First-principles data

When MoO2Br2 adsorbed on the Mo(110) surface precovered with 7.1 × 10^14 NH/cm² (surface cell area 1.12 nm²) is calculated with rev-vdW-DF2 (remark: the layer rearranges into a higher form than its reference, and a lower one may exist; the layer has a lower arrangement that the search missed; the search may have missed a lower arrangement of the layer), the minimum Mo(ads)-Mo(surf) bond distance is 2.40 Å, the nearest-neighbour Br_ads–Mo_surf distance is 2.77 Å, the nearest-neighbour O_ads–Mo_surf distance is 2.08 Å, the d_max(Mo-Br) within the adsorbate is 2.65 Å and the d_max(Mo-O) within the adsorbate is 2.15 Å.